Calculations on the (001) surface of Sr2SnS3 [C2/c] (11.9 Å film) with r2SCAN+rVV10 yield a calculated E$_{gap}$ of 2.25 eV. With DFT-LDA, we obtain for a sheet of Zr3S3Se2Te [Cm] (2 layers) a calculated E$_{gap}$ of 0.00 eV. With DFT (PBEsol), we obtain for the (100) surface of Zr2PtSi2 [P4/mbm] (6.3 Å film) (remark: doubtful: the gap is so narrow that the bands may be crossed or inverted) a calculated E$_{gap}$ of 0.10 eV. With OFR2, we obtain for the (100) surface plane of Al7 Ga5 [C2/m, no. 12] (thickness t = 19.7 Å) a calculated E$_{gap}$ of 0.00 eV. With optB86b-vdW, we obtain for the (110) surface plane of Ir1 O4 Ru1 [I4$_{1}$md, no. 109] (thickness t = 11.2 Å) a calculated E$_{gap}$ of 0.00 eV. With HSE06 hybrid DFT, we obtain for the (010) surface plane of P1 Pd2 [Cmc2$_{1}$, no. 36] (thickness t = 8.3 Å) a calculated E$_{gap}$ of 0.00 eV. With HSE06 hybrid DFT, we obtain for the (11$\bar{2}$0) surface plane of Bi2 Cs2 Hg1 Rb2 [R$\bar{3}$m, no. 166] (thickness t = 6.4 Å) a calculated E$_{gap}$ of 0.87 eV. Calculations on the (11$\bar{2}$0) surface plane of As1 Te2 Tl1 [R3m, no. 160] (thickness t = 8.3 Å) with HSE03 yield a calculated E$_{gap}$ of 1.25 eV. As measured, bulk As1 Te2 Tl1 (amorphous) has an optical gap of 0.62 eV (300 K). Calculations on a (101) thin film of Mn3 N2 (approximately 11 Å thick) with HSE03 (remark: not the ground state) yield a calculated E$_{gap}$ of 0.00 eV. Calculations on the (101) surface of Ba2TeH2 [I4/mmm] (12.4 Å film) with HISS+SOC yield a calculated E$_{gap}$ of 2.33 eV. Calculations on a (11$\bar{2}$0) thin film of As2 Mg2 Y1 (film thickness ~11 Å, plane indexed on the ordered lattice, Al replacing the outermost Mg atoms) with DFT-LDA yield a calculated E$_{gap}$ of 0.00 eV. Calculations on a (100) thin film of Cl1 Ni1 O3 Sr2 (around 8 angstroms thick, outermost nickel swapped out for cobalt) with optPBE-vdW yield a calculated E$_{gap}$ of 0.00 eV. Calculations on the (110) surface plane of Cl6 Hg1 K2 Mn1 [P$\bar{1}$, no. 2] (thickness t = 3.6 Å) with HISS (remark: not the ground state; doubtful: the cells may differ in a second way, such as a distortion that only some of them made, so their differences needn't come from the stated change) yield a calculated E$_{gap}$ of 3.79 eV. Calculations on the (100) surface plane of Pd1 Rh8 [I4/mmm, no. 139] (thickness t = 8.0 Å) with HSE06 hybrid DFT yield a calculated E$_{gap}$ of 0.00 eV. With HISS, we obtain for the (010) surface plane of Hg1 I1 Sb1 Te1 [Cm, no. 8] (thickness t = 6.4 Å) a calculated E$_{gap}$ of 1.67 eV. Calculations on Bi1 Cu1 Sr1 [P$\bar{6}$m2, no. 187] with r2SCAN+rVV10+SOC yield a calculated E$_{gap}$ of 0.00 eV. With HSE06 hybrid DFT, we obtain for In5SnSb2AsTe [P1] a calculated E$_{gap}$ of 0.20 eV. With HSE12, we obtain for the (110) surface of Rh5Ni [P4/mmm] (5.7 Å film) a calculated E$_{gap}$ of 0.00 eV. Calculations on the (100) surface of TaFeSi [Pnma] (9.2 Å film) with r2SCAN meta-GGA yield a calculated E$_{gap}$ of 0.00 eV. With HSE06 hybrid DFT, we obtain for Cu3 S1 Se3 V1 [R3m, no. 160] a calculated E$_{gap}$ of 1.85 eV. With HSE06 hybrid DFT, we obtain for the (110) surface plane of Bi2 O1 Sr3 [Cmcm, no. 63] (thickness t = 3.8 Å) a calculated E$_{gap}$ of 0.00 eV. With HSE06 hybrid DFT, we obtain for the (001) surface plane of Ni1 O6 V2 [C2/c, no. 15] (thickness t = 5.3 Å) (remark: doubtful: two programs disagree under PBEsol) a calculated E$_{gap}$ of 3.82 eV. Calculations on Y2GaGe2 [C2/m] with HSEsol yield a calculated E$_{gap}$ of 0.00 eV. Calculations on the (100) surface plane of Cu1 Pd6 Zn2 [Fmmm, no. 69] (thickness t = 6.0 Å) with HSE06 hybrid DFT yield a calculated E$_{gap}$ of 0.00 eV. Calculations on a two-dimensional (2D) nanosheet of ordered Sb$_{2}$S$_{1.5}$Te$_{1.5}$ [P2/m, no. 10] (N = 3 layers) with HSE06+D3(BJ) (remark: doubtful: the cells may differ in a second way, such as a distortion that only some of them made, so their differences needn't come from the stated change) yield a calculated E$_{gap}$ of 0.26 eV. Calculations on the (11$\bar{2}$0) surface plane of As1 Hg1 P1 [R3m, no. 160] (thickness t = 7.0 Å) with HSE06 hybrid DFT yield a calculated E$_{gap}$ of 0.43 eV. With DFT (PBEsol), we obtain for the (110) surface plane of Cu5 Ni1 Pt4 [C2/m, no. 12] (thickness t = 10.9 Å) a calculated E$_{gap}$ of 0.00 eV. Calculations on Be6 Hg2 Mg1 Te12 Zn3 [Cm, no. 8] with HSEsol yield a calculated E$_{gap}$ of 1.50 eV. Calculations on Ir3S2Te4 [C2/m] with r2SCAN meta-GGA yield a calculated E$_{gap}$ of 0.00 eV. With r2SCAN+D3(BJ)+SOC, we obtain for the (110) surface of Au5In [P2/m] (11.4 Å film) a calculated E$_{gap}$ of 0.00 eV. Calculations on the (010) surface plane of ordered In$_{0.5}$Al$_{0.5}$Se [Cc, no. 9] (thickness t = 8.7 Å) with DFT-LDA yield a calculated E$_{gap}$ of 1.90 eV. With HSE06 hybrid DFT, we obtain for the (001) surface plane of Sr1 Zn1 [Pnma, no. 62] (thickness t = 12.4 Å) a calculated E$_{gap}$ of 0.00 eV.